First-principles data

With rev-vdW-DF2, we obtain for RuH(PF$_{2}$)(PF$_{3}$)$_{2}$(a) → Ru(PF$_{2}$)(PF$_{3}$)$_{2}$(a) + H(a) on the Ru(0001) facet a stretched Ru-H bond length in the TS geometry (bond breaking) of 2.98 Å, a magnitude of the TS imaginary frequency with the slab atoms held fixed of 393 cm-1, a Bader charge on the adsorbate in the transition state (net) of -0.46 e and a zero-point energy correction to the forward activation energy of -0.05 eV.
With rev-vdW-DF2, we obtain for the reaction RuH2(PF3)2* → RuH(PF3)2* + H* on Al-terminated RuAl(100) a stretched Ru-H bond length in the TS geometry (bond breaking) of 2.15 Å, a magnitude of the TS imaginary frequency with the slab atoms held fixed of 738 cm-1, a Bader charge on the adsorbate in the transition state (net) of -2.25 e and a zero-point energy correction to the forward activation energy of -0.12 eV.